First-principles data

1. (001)-oriented NiTa2Ge surface [P21/m, #11], 13.1 Å thick film: r²SCAN+rVV10 density of states within about 0.2 eV of the Fermi energy 0.677 states/eV per atom
2. CoCuAl2 [Fm-3m], (110) surface, 4.1 Å film: HSE06 density of states within about 0.2 eV of the Fermi energy 0.341 states/eV per atom
3. titanium monoboride (TiB) [Pnma, #62], (110) face, 8.1 Å thick film: LDA density of states within about 0.2 eV of the Fermi energy 0.632 states/eV per atom
4. (100)-oriented SnIrCa surface [P4/nmm, #129], 6.6 Å thick film: TASK (remark: doubtful) density of states within about 0.2 eV of the Fermi energy 0.444 states/eV per atom
5. MgY3N, (10-10) film, about 8 Å thick ({211} on the underlying cubic axes), with La for the outermost Y: PBEsol density of states within about 0.2 eV of the Fermi energy 0.975 states/eV per atom
6. Sc2Hf2Zr [R-3m]: HSE06 density of states within about 0.2 eV of the Fermi energy 1.158 states/eV per atom
7. Sc2SbS [R3m, #160]: r²SCAN+SOC density of states within about 0.2 eV of the Fermi energy 0.581 states/eV per atom, average band velocity magnitude at EF 3.386 10⁵ m/s
8. Pt5V4Ti [P4/mmm, #123]: PBEsol density of states within about 0.2 eV of the Fermi energy 0.748 states/eV per atom, Voigt–Reuss–Hill shear modulus 145.5 GPa, Hill Young's modulus EH 367.9 GPa, elastic stiffness coefficient c11 540.2 GPa, elastic stiffness coefficient c12 95.01 GPa, elastic stiffness coefficient c13 155.3 GPa
9. Fe3CrSb4 [P-3m1, #164]: HSEsol density of states within about 0.2 eV of the Fermi energy 0.570 states/eV per atom, spin polarization around the Fermi energy -34.42 %, maximum site-projected spin moment 3.492 Bohr magnetons
10. (11-20)-oriented Hf2C surface [R-3m, #166], 8.2 Å thick film: r²SCAN density of states within about 0.2 eV of the Fermi energy 0.667 states/eV per atom
11. PdCu8 [I4/mmm], (100) surface, 3.8 Å film: PBEsol density of states within about 0.2 eV of the Fermi energy 0.347 states/eV per atom
12. MoAl [Fd-3m], (110) surface, 4.4 Å film: PBEsol density of states within about 0.2 eV of the Fermi energy 1.143 states/eV per atom